At the r2SCAN+SOC level, CaGaSi (Pmmm) shows a density of states within about 0.2 eV of the Fermi energy of 0.312 states/eV per atom. According to DFT-HSE06, Hf3SiC (Pm-3m) has a density of states within about 0.2 eV of the Fermi energy of 0.556 states/eV per atom. At the DFT-PBEsol level, ScSbSe (P4/nmm) (+3% uniaxial strain along [001]) shows a density of states within about 0.2 eV of the Fermi energy of 0.403 states/eV per atom, an energy relative to the unstrained structure of 6.775 meV/atom and a longitudinal stress in uniaxial tension (+) or compression (−) of 2.947 GPa. According to r2SCAN+D3(BJ), V2CSe2 (R-3m) has a density of states within about 0.2 eV of the Fermi energy of 0.273 states/eV per atom. According to DFT-r2SCAN, ZrPt7 (Fm-3m) has a density of states within about 0.2 eV of the Fermi energy of 0.944 states/eV per atom. According to DFT-HSE06, LaNiAgGa (R3m) (at the lattice parameters of LaNiCuGa) has a density of states within about 0.2 eV of the Fermi energy of 0.578 states/eV per atom and an avg. Fermi velocity vF of 4.522 10⁵ m/s. According to SOGGA, In2Te (R-3m) has a density of states within about 0.2 eV of the Fermi energy of 0.359 states/eV per atom. At the MS1 level, Cd4SnS5 (I4/mmm) shows a density of states within about 0.2 eV of the Fermi energy of 0.087 states/eV per atom. At the DFT-PBEsol level, Co3NiSi4 (R3) shows a density of states within about 0.2 eV of the Fermi energy of 0.395 states/eV per atom. According to DFT-PBEsol, Nb2CSb MAX phase (P63/mmc) has a density of states within about 0.2 eV of the Fermi energy of 0.559 states/eV per atom, a Hill shear modulus of 81.21 GPa, a Hill-averaged Young's modulus of 213.2 GPa, an elastic stiffness constant C11 of 267.3 GPa, an elastic stiffness constant C12 of 132.2 GPa and an elastic stiffness constant C13 of 157.1 GPa. According to DFT-HSE06, Ti2IrB2 (P4/mbm) has a density of states within about 0.2 eV of the Fermi energy of 0.351 states/eV per atom. According to r2SCAN+D3(BJ), LaCuZn2Al (Imm2) has a density of states within about 0.2 eV of the Fermi energy of 0.638 states/eV per atom. At the HSEsol level, V2Nb2CN3 (P4mm) shows a density of states within about 0.2 eV of the Fermi energy of 0.526 states/eV per atom. According to LDA (VWN), HfTe2 (P63mc) (P = 6 GPa) has a density of states within about 0.2 eV of the Fermi energy of 0.332 states/eV per atom. According to LDA (VWN), Ag5Sn (C2) (-3% biaxial strain in the (100) plane) has a density of states within about 0.2 eV of the Fermi energy of 0.270 states/eV per atom. At the DFT-HSE06 level, ordered In0.5Ga0.5Te (P4/mmm) (P = 6 GPa) shows a density of states within about 0.2 eV of the Fermi energy of 0.354 states/eV per atom. At the DFT (LDA) level, HfAuCuIn (F-43m) shows a density of states within about 0.2 eV of the Fermi energy of 0.323 states/eV per atom and an avg. Fermi velocity vF of 7.252 10⁵ m/s. At the PBEsol+D3(BJ) level, Au2ZnSnTe4 (I-42m) (on the lattice of Ag2ZnSnTe4) shows a density of states within about 0.2 eV of the Fermi energy of 0.221 states/eV per atom. At the DFT-PBEsol level, Nb3CrC4 (Pm-3m) (biaxial ε∥ = +1%, (001) plane) shows a density of states within about 0.2 eV of the Fermi energy of 0.359 states/eV per atom, a spin polarisation in the vicinity of the Fermi level of 2.57 %, a largest on-site spin moment of 1.937 μ_B, an energy relative to the unstrained structure of 4.880 meV/atom and a mean in-plane stress σ∥ (positive = tensile) of 7.245 GPa. According to DFT (LDA), Ga2NP (P3m1) (biaxial ε∥ = +2.4%, (10-10) plane) (remark: doubtful: the average over energy may be far from the value at the Fermi level itself, and can even change the other way) has a density of states within about 0.2 eV of the Fermi energy of 0.083 states/eV per atom. According to MS1, BaMg (P4/mmm) has a density of states within about 0.2 eV of the Fermi energy of 0.841 states/eV per atom and an avg. Fermi velocity vF of 5.166 10⁵ m/s. According to HSE06+D3(BJ), NbSnPtS6 (P3m1) has a density of states within about 0.2 eV of the Fermi energy of 0.159 states/eV per atom. At the rSCAN level, PtAl6Si2 (P-62m) shows a density of states within about 0.2 eV of the Fermi energy of 0.253 states/eV per atom. At the DFT (LDA) level, SbTe3 (P4/mmm) (remark: doubtful) shows a density of states within about 0.2 eV of the Fermi energy of 0.515 states/eV per atom and an avg. Fermi velocity vF of 12.47 10⁵ m/s.